First-principles data

Formula  System  Method  Remark  Result
corundum (Al₂O₃)  Ir substitutional on Al (IrAl), spin-polarized, total moment 0 μB at charge state 0 and 1 μB at charge state -1  HISS  such values missed their lab check  full width at half maximum of the emission band at 0 K for hole capture at charge -1 0.84 eV
amorphous In-Ga-Zn oxide (In:Ga:Zn = 4:2:3)  Zn atom (bonded to 5 O; 3.50 Å from the defect) at an O vacancy holding one H (charge +1; as H on metal; the missing O was bonded to 1 In, 1 Ga and 1 Zn; nearest metals Ga at 1.9 Å, Zn at 2.3 Å, In at 2.6 Å, Zn at 3.0 Å and In at 3.5 Å)  HSE06 on r2SCAN geometries  such values missed their lab check; a learned potential made the glass  zinc-67 quadrupolar coupling C_Q -9.2 MHz